Computed values

| crystal | case | functional | remark | ¹⁷O CQ [MHz] | local spin population from Voronoi analysis [electrons] |
|---|---|---|---|---|---|
| periclase (magnesia) | substitutional Sc impurity at the Mg site adjacent to a vacancy on the Mg sublattice (Sc_{Mg}–V_{Mg}), charge 0, spin 1/2, about Cs symmetry, nucleus: O with 6 Mg at 2.08 to 2.14 Å, 2.93 Å from the atom with the most spin | r²SCAN on HSE06 geometries | HSE06, which gave the structure, may spread the hole too far | -0.80 | 0.038 |
| monoclinic hafnia | substitutional Ca impurity at the Hf site adjacent to a substitutional W impurity at the Hf site (Ca_{Hf}–W_{Hf}), charge -1, spin 1/2, about C1 symmetry, nucleus: O with 1 W at 2.14 Å and 3 Hf at 2.16 to 2.26 Å, 2.14 Å from the atom with the most spin | r²SCAN on HSE06 geometries | - | -2.02 | 0.031 |